Calculated properties

With DFT (r2SCAN), we obtain for KLiMoO₄ [#82] (constrained to the LiAgMoO₄ lattice) a calculated smallest valence-to-conduction band gap at the same k-point of 5.001 eV. With HSE06+D3(BJ), we obtain for Bi₂OSe₂ [#12] (constrained to the Bi₂OS₂ lattice) a calculated smallest valence-to-conduction band gap at the same k-point of 1.232 eV. Calculations on ScAl4P3Se3 [Pmm2] with DFT (LDA) yield a calculated smallest valence-to-conduction band gap at the same k-point of 0.460 eV. With DFT-PBEsol, we obtain for AlBeInSe₃Te [#1] (at 1.5 GPa) a calculated smallest valence-to-conduction band gap at the same k-point of 1.293 eV. With HISS, we obtain for BiMg₂O₆Sb [#148] a calculated smallest valence-to-conduction band gap at the same k-point of 4.646 eV. Calculations on Li2SiSe3 [Cc] (on the lattice of Li2SiS3) with hybrid DFT (HSE06) yield a calculated smallest valence-to-conduction band gap at the same k-point of 3.266 eV. Calculations on Hf2N2O [I4/mmm] with DFT-PBEsol yield a calculated smallest valence-to-conduction band gap at the same k-point of 2.182 eV. With hybrid DFT (HSE06), we obtain for Li4OBr2 [I4/mmm] (+2.25% uniaxial strain along [110]) a calculated smallest valence-to-conduction band gap at the same k-point of 6.130 eV, a strain-induced change in total energy of 1.433 meV/atom and a σ (uniaxial, tension positive) of 1.345 GPa. With hybrid DFT (HSE06), we obtain for OSrTeZn [#186] (+1.5% (101̄0) biaxial strain, out-of-plane dimension fixed) a calculated smallest valence-to-conduction band gap at the same k-point of 2.716 eV. Calculations on O₆Pb₂SiTi [#123] with hybrid DFT (HSE06) yield a calculated smallest valence-to-conduction band gap at the same k-point of 1.960 eV. Calculations on GeSi3 [P2/m] (-1% biaxial strain in the (010) plane) with optB88-vdW yield a calculated smallest valence-to-conduction band gap at the same k-point of 0.494 eV. Calculations on Lu2Si2Se7 [C2/m] with N12 yield a calculated smallest valence-to-conduction band gap at the same k-point of 1.103 eV. Calculations on ordered Ba₀.₂₅Sr₀.₇₅S [#65] with DFT-PBEsol yield a calculated smallest valence-to-conduction band gap at the same k-point of 2.178 eV. With DFT (LDA), we obtain for As₃O₆TlZn [#146] a calculated smallest valence-to-conduction band gap at the same k-point of 2.774 eV. With HSEsol, we obtain for PdPtS2 [Pmmm] a calculated smallest valence-to-conduction band gap at the same k-point of 1.098 eV. With hybrid DFT (HSE06), we obtain for Mg₂Pb₃S₅ [#166] a calculated smallest valence-to-conduction band gap at the same k-point of 1.596 eV and a hole effective mass mh* harmonically averaged over directions of 0.273 m₀.